Simulation summary

Formula & Space group & Case & Functional & Remark & Result \\
\hline
hydrogen interstitial close to the amorphous HfO$_2$/amorphous SiO$_2$ interface & - & host a-HfO$_2$, depth from interface 1: 4.0 Å, bonded neighbors: 1 O at q = +2, 3 Hf at q = -1, Fermi level: VBM of a-HfO$_2$, reservoir: H$_2$ molecules & r2SCAN & one site in one model; not checked against measurements & formation energy, charge state +1 -2.32 eV \\
CHOH on Cp-precovered Ru(10$\bar{1}$5) (1.8 Cp/nm²) & - & 1.69 nm² surface supercell & RPBE//rev-vdW-DF2 & the same calculation in rev-vdW-DF2 missed its lab check on clean surfaces & energy of formation from CH$_4$(g), H$_2$O(g) and H$_2$(g) 1.48 eV \\
cyclo-C(CC)CCCHCH adsorption structure on RuAl(110) with Al/Ru surface termination & - & - & optB88-vdW//rev-vdW-DF2 & the same calculation in rev-vdW-DF2 missed its lab check & formation energy w.r.t. CH$_4$(g) + H$_2$(g) 8.95 eV \\
SiI2OC(CH3)(CHC(CH3)(O)) adsorbed on Ni/Si-terminated NiSi(010) (axes b < a < c) & - & - & optB88-vdW//rev-vdW-DF2 & the same calculation in rev-vdW-DF2 missed its lab check & formation energy with gas-phase CH$_4$, H$_2$O, SiH$_4$, HI and H$_2$ molecules as reference -0.05 eV \\
Ni3Si & Pm-3m & neutral Ni vacancy, rich limits set by the pure elements or spontaneous vacancies, ignoring other compounds & RPBE on r2SCAN geometries & not checked against measurements & formation energy under Ni-rich conditions 1.43 eV; formation energy under Si-rich conditions 0.86 eV \\
single H atom on IrAl(110) (Al/Ir termination) with 8.8 preadsorbed CH$_3$ per nm² & - & 1.02 nm² surface supercell & RPBE//rev-vdW-DF2 & the same calculation in rev-vdW-DF2 missed its lab check on clean surfaces & reaction energy of formation from gaseous H$_2$ -0.17 eV; coverage-induced change in adsorption energy from the clean surface (positive if weaker) 0.34 eV \\
Co/Si-terminated CoSi$_2$(110) with adsorbed SiF$_2$CH$_3$ & - & - & r2SCAN+rVV10//rev-vdW-DF2 & the same calculation in rev-vdW-DF2 missed its lab check & formation energy with CH$_4$(g), SiH$_4$(g), HF(g) and H$_2$(g) as reference species -3.42 eV \\
H_i near the interfaces of the Hf$_{0.5}$Zr$_{0.5}$O$_2$/SiO$_2$/Si(001) stack & - & 1.7 Å into the amorphous SiO2 from interface 2, the first interface of SiO2 with Hf0.5Zr0.5O2, bonded to 1 O at charge +1, bonded to 2 Hf at charge -1, Fermi level at the VBM of Si, against H2 molecules & HSE06 & one site in one model; not checked against measurements & formation energy, charge state +1 -0.27 eV; formation energy, charge state 0 2.53 eV \\
vacant oxygen site near the boundary between the HfO$_2$ overlayer and gallium-terminated GaAs(001) & - & 1.1 Å into the amorphous HfO2 from interface 2, the lower cation-terminated (001) face of GaAs against HfO2, at a site bonded to 1 Ga + 2 Hf, Fermi level at the VBM of GaAs, against O2 molecules & r2SCAN & one site in one model; includes a wider rearrangement of the stack; the defect moves or rebonds away from this site; not converged with the cell's size; a lower structure may be missing; not checked against measurements & formation energy, charge state +2 1.75 eV \\
Si on Ga's site near the interface of SiO2 on the polar faces of GaN & - & 3.3 Å into the GaN from interface 1, the Ga face, (0001), of GaN against SiO2, at a site bonded to 4 N, Fermi level at the VBM of GaN, against Si and α-Ga & HSE06 & one site in one model; a hybrid's energy for a metal is a doubtful reference; not checked against measurements & formation energy, charge state +1 -3.15 eV; formation energy, charge state 0 -0.20 eV; formation energy, charge state -1 3.40 eV \\
near-interface Mo vacancy in the amorphous SiO$_2$/monolayer MoS$_2$ stack & - & 3.1 Å into the monolayer MoS2 from interface 2, at a site bonded to 6 S, Fermi level at the VBM of monolayer MoS2, against bcc Mo & HISS & one site in one model; includes a wider rearrangement of the stack; not converged with the cell's size; a hybrid's energy for a metal is a doubtful reference; not checked against measurements & formation energy, charge state +1 7.61 eV \\
atomic H adsorbed on Al-terminated θ-CuAl2(001) precovered with 2.2 Me-amd per nm² & - & 1.83 nm² cell, Me-amd: N,N'-dimethylacetamidinate & rev-vdW-DF2 & this method missed its lab check on clean surfaces; the layer has a lower arrangement that the search missed & reaction energy of formation from gaseous H$_2$ -0.27 eV \\